Simulation summary

Calculations on BaCd2CTe (11-20) [P3m1] (4.4 Å film) with r2SCAN yield a calculated E_gap of 0.81 eV.